Computed values

According to r2SCAN+U, Cs$_{2}$KCoF$_{6}$ [Immm] has a mean Bader atomic volume of cesium of 33.4 Å3, a mean Bader atomic volume of potassium of 17.9 Å3, a mean Bader atomic volume of cobalt of 7.2 Å3 and a mean Bader atomic volume of fluorine of 15.1 Å3. According to r²SCAN, Ti4InBiN2 [P-6m2] has a mean Bader atomic volume of titanium of 10.3 Å3, a mean Bader atomic volume of indium of 26.8 Å3, a mean Bader atomic volume of bismuth of 26.8 Å3 and a mean Bader atomic volume of nitrogen of 12.5 Å3. At the r²SCAN level, ordered NiIn$_{0.5}$Al$_{0.5}$ [P4/mmm] shows a mean Bader atomic volume of nickel of 15.7 Å3, a mean Bader atomic volume of indium of 16.3 Å3 and a mean Bader atomic volume of aluminum of 6.0 Å3. At the r²SCAN level, La4Ni3Pt [Pmm2] shows a mean Bader atomic volume of lanthanum of 23.5 Å3, a mean Bader atomic volume of nickel of 21.7 Å3 and a mean Bader atomic volume of platinum of 28.3 Å3. At the r²SCAN level, ordered YIn$_{0.25}$Ga$_{0.75}$ [Pmm2] shows a mean Bader atomic volume of yttrium of 18.3 Å3, a mean Bader atomic volume of indium of 34.5 Å3 and a mean Bader atomic volume of gallium of 30.8 Å3. According to r2SCAN+rVV10, Tl$_{6}$Br$_{3}$ClF$_{2}$ [C2/m] has a mean Bader atomic volume of thallium of 30.0 Å3, a mean Bader atomic volume of bromine of 36.6 Å3, a mean Bader atomic volume of chlorine of 29.7 Å3 and a mean Bader atomic volume of fluorine of 15.7 Å3. According to r²SCAN, La$_{4}$HfN$_{5}$ [I4] has a mean Bader atomic volume of lanthanum of 19.9 Å3, a mean Bader atomic volume of hafnium of 12.4 Å3 and a mean Bader atomic volume of nitrogen of 15.9 Å3. At the r²SCAN level, NiRhS$_{4}$ [P2$_{1}$/c] shows a mean Bader atomic volume of nickel of 10.6 Å3, a mean Bader atomic volume of rhodium of 14.3 Å3 and a mean Bader atomic volume of sulfur of 17.0 Å3. At the r2SCAN+rVV10 level, Pa$_{2}$SI$_{8}$ [C2/m] shows a mean Bader atomic volume of protactinium of 20.7 Å3, a mean Bader atomic volume of sulfur of 34.6 Å3 and a mean Bader atomic volume of iodine of 52.2 Å3. At the r²SCAN level, La$_{2}$NiRhSi$_{4}$ [Amm2] shows a mean Bader atomic volume of lanthanum of 20.9 Å3, a mean Bader atomic volume of nickel of 14.2 Å3, a mean Bader atomic volume of rhodium of 19.7 Å3 and a mean Bader atomic volume of silicon of 18.3 Å3. According to r²SCAN, Sr$_{2}$PtAuIn$_{4}$ [Amm2] has a mean Bader atomic volume of strontium of 19.8 Å3, a mean Bader atomic volume of platinum of 28.4 Å3, a mean Bader atomic volume of gold of 28.6 Å3 and a mean Bader atomic volume of indium of 26.2 Å3. At the r²SCAN level, Ba2Ag3Al5 [Ibam] shows a mean Bader atomic volume of barium of 26.6 Å3, a mean Bader atomic volume of silver of 29.0 Å3 and a mean Bader atomic volume of aluminum of 19.3 Å3. According to r²SCAN, MgPd [P4/mmm] has a mean Bader atomic volume of magnesium of 5.5 Å3 and a mean Bader atomic volume of palladium of 25.9 Å3. According to r²SCAN, AlSiP [P3m1] has a mean Bader atomic volume of aluminum of 6.6 Å3, a mean Bader atomic volume of silicon of 21.4 Å3 and a mean Bader atomic volume of phosphorus of 33.6 Å3. According to r²SCAN, Ti5MoC6 [C2/m] has a mean Bader atomic volume of titanium of 7.8 Å3, a mean Bader atomic volume of molybdenum of 11.0 Å3 and a mean Bader atomic volume of carbon of 11.9 Å3. According to r²SCAN, GdY$_{3}$Au$_{4}$ [Pm] has a mean Bader atomic volume of gadolinium of 18.7 Å3, a mean Bader atomic volume of yttrium of 16.2 Å3 and a mean Bader atomic volume of gold of 31.1 Å3. At the r2SCAN+rVV10 level, Rb2ZnTe2 [Ibam] shows a mean Bader atomic volume of rubidium of 31.1 Å3, a mean Bader atomic volume of zinc of 16.0 Å3 and a mean Bader atomic volume of tellurium of 55.3 Å3. According to r²SCAN, Ta$_{3}$Mn$_{2}$ [P4/mmm] has a mean Bader atomic volume of tantalum of 15.6 Å3 and a mean Bader atomic volume of manganese of 13.9 Å3. At the r2SCAN+rVV10 level, LaInCl4 [Pnma] shows a mean Bader atomic volume of lanthanum of 19.7 Å3, a mean Bader atomic volume of indium of 28.7 Å3 and a mean Bader atomic volume of chlorine of 27.7 Å3. At the r²SCAN level, Sc$_{2}$Au$_{3}$Ga$_{5}$ [Cmc2$_{1}$] shows a mean Bader atomic volume of scandium of 11.9 Å3, a mean Bader atomic volume of gold of 25.0 Å3 and a mean Bader atomic volume of gallium of 15.9 Å3. At the r²SCAN level, LaAgAu$_{2}$ [Fm$\bar{3}$m] shows a mean Bader atomic volume of lanthanum of 20.1 Å3, a mean Bader atomic volume of silver of 20.4 Å3 and a mean Bader atomic volume of gold of 25.0 Å3. At the r²SCAN level, PbBiSbO6 [P-31c] shows a mean Bader atomic volume of lead of 14.0 Å3, a mean Bader atomic volume of bismuth of 18.3 Å3, a mean Bader atomic volume of antimony of 9.1 Å3 and a mean Bader atomic volume of oxygen of 14.5 Å3. According to r²SCAN, CrPd$_{9}$Sb$_{2}$ [P4/mmm] has a mean Bader atomic volume of chromium of 11.2 Å3, a mean Bader atomic volume of palladium of 16.0 Å3 and a mean Bader atomic volume of antimony of 16.9 Å3. According to r²SCAN, CaMgZn [P4/nmm] has a mean Bader atomic volume of calcium of 17.1 Å3, a mean Bader atomic volume of magnesium of 10.5 Å3 and a mean Bader atomic volume of zinc of 46.8 Å3.